Simulation summary

compound  case  method  remark  mean Br-Si ICOHP for added bromine bonded to 1 Si [eV]  mean BO(Br–Si) by ICOBI, added Br bonded to 1 Si
7.8 HBr nm⁻² on initially bare Si(111) with the (2×2) adatom–rest-atom reconstruction  1.53 nm² cell  r²SCAN+rVV10  a rebuilt layer, which a real surface needn't reach; from a provisional projection  -6.37  0.91